A Ru atom (bonded to 7 C, and to 2 Al and 2 Ru of the surface) of intact adsorbed Ru(EtCp)2 on pristine RuAl(110) (at a coverage of 1.00/nm²) was studied in PBEsol ΔSCF on r2SCAN+rVV10 geometries (remark: its lab check passed, but had no case like this; partly dissociated, with a bond stretched by over 18%; at best metastable, as a reacted form is lower; less sure for a transition metal in a compound), where its core-level Ru 3d5/2 binding-energy shift (relative to the substrate's own line) equals 0.96 eV.